{"compound": "Rb2LiRuH6", "space_group": "P-3m1, no. 164", "method": "DFT-r2SCAN", "first-stage gravimetric H2 release capacity [%]": 0.88}
{"compound": "BaAl2H8", "space_group": "P4/mnc", "method": "DFT-r2SCAN", "first-stage gravimetric H2 release capacity [%]": 1.52}